Simulation summary

compound	space group	case	method	result
tetragonal La5Cu4P4O4Cl2	I4/mmm	cell and coordinates from the r²SCAN meta-GGA	r²SCAN	areal ballistic conductance for transport normal to the (001) plane 0.00198 ×10¹⁵ S/m²; areal ballistic conductance for transport normal to the (100) plane 0.191 ×10¹⁵ S/m²; areal ballistic conductance for transport normal to the (110) plane 0.166 ×10¹⁵ S/m²; areal ballistic conductance for transport normal to the (101) plane 0.190 ×10¹⁵ S/m²; areal ballistic conductance for transport normal to the (111) plane 0.165 ×10¹⁵ S/m²
orthorhombic LiSrGe2	Pnma	after r2SCAN structural relaxation, unit cell with b < a < c	GGA-PBEsol	areal ballistic conductance for transport normal to the (111) plane 0.281 ×10¹⁵ S/m²